First-principles data

According to LDA, VCo intermetallic (Pm-3m) has a density of states within about 0.2 eV of the Fermi level of 1.531 states/eV per atom, a mean Fermi velocity of 2.270 10⁵ m/s, a spin polarisation near the Fermi level of 33.26 % and a largest spin moment on one atom of 1.087 μB.